ωB97M-V/SMD//B3LYP-D4 run on aqueous-phase W–O bond scission in the WO3 cluster model WO2(OH)-OWO2OH by CH3COOH, 3 additional explicit waters, etchant concentration 1 mol/L, via initial coordination of the entering group to the metal (remark: this method missed its lab check; includes the metal's uptake of water; the metal may hold too few waters; forms with a further bridge, which can be much lower, were left out) finished: relative electronic energy of the product complex (separated reactants set to zero) = -91.4 kJ/mol
ωB97M-V/SMD//B3LYP-D4 run on the aqueous cleavage of the Sn-O bond of Sn(OH)2F-OSn(OH)3 (a cluster model of SnO2) by H2O2 (keeping its O-O bond), 3 further explicit waters, etchant at 1 mol/L, a path on which the metal first binds the new group (remark: this method missed its lab check; includes the metal's uptake of water; the metal may hold too few waters; forms with a further bridge, which can be much lower, were left out) finished: relative electronic energy of the product complex (separated reactants set to zero) = -149.5 kJ/mol